DFT results

La-Fe-Ag compound La5FeAg2 [Pbam], (010) face, 12.2 Å film
functional: AM05
N(E) within ~0.2 eV of E_F: 0.973 states/eV per atom